First-principles data

[LDA] AgSnF₆ (silver tin fluoride) in P-1, biaxial ε∥ = +3%, (001) plane (remark: doubtful): ⟨dNN⟩ = 1.987 angstrom
[rev-vdW-DF2] PbC₁₁ (lead carbide) in P-6m2: ΔHf = 2.32 eV/atom
[PBE+D3(BJ)-ATM] LuOBiS2 in P4/nmm: ΔHf = -1.77 eV/atom
[PBEsol] LiNbNCl in P-6m2: cell parameter a = 3.033 angstrom, length of lattice vector c = 13.17 angstrom, crystal density = 4.728 g/cm3, ⟨dNN⟩ = 2.297 angstrom, shortest center-to-vertex distance in the Nb coordination polyhedron = 2.166 angstrom, distance from Nb to its farthest first-shell neighbor = 2.556 angstrom
[PBEsol] BaCdSnH2 in P3m1 (remark: doubtful: differences from other cells or methods may come from unequal k-meshes, smearings or other settings): GH = 31.55 GPa, E_VRH = 74.52 GPa, elastic tensor component C11 = 104.4 GPa, elastic tensor component C12 = 27.32 GPa, elastic tensor component C13 = 19.55 GPa, elastic tensor component C33 = 43.10 GPa
[MS2] HfSeTe, ultrathin sheet (remark: doubtful): IP = 5.44 eV
[PBEsol] In₂GaAlSb₄ (indium gallium aluminum antimonide) in P-4m2, biaxial ε∥ = -1.2%, (001) plane: cell parameter a = 4.423 angstrom, length of lattice vector c = 12.80 angstrom, crystal density = 5.395 g/cm3, ⟨dNN⟩ = 2.699 angstrom, shortest center-to-vertex distance in the In coordination polyhedron = 2.791 angstrom, distance from In to its farthest first-shell neighbor = 2.794 angstrom
[SevenNet-l3i5 (machine-learned potential)] ThNi₂Ge₂ (thorium nickel germanide) in I4/mmm: V/N = 17.0 Å^3/atom
[B3LYP] AuSe₂NbO₇ in Cmcm: calculated smallest direct gap = 2.277 eV
[PBEsol] CoPd3Ni2 in Amm2, +2% biaxial strain in the (001) plane: density of states N(E) averaged over approximately EF ± 0.2 eV = 1.507 states/eV per atom, spin polarization P close to the Fermi level = -78.24 %, largest local magnetic moment (spin contribution) = 2.009 μB, strain energy per atom = 9.334 meV/atom, half-trace of the in-plane stress tensor (compression negative) = 5.865 GPa
[MACE-MPA-0 (machine-learned potential)] TiInO3 in R3c: lowest Γ-point phonon frequency excluding acoustic modes (imaginary reported as negative) = 97.01 1/cm
[SevenNet-0 (machine-learned potential)] ScInN2 in R-3m (remark: without LO-TO splitting): top zone-centre optical mode = 564 1/cm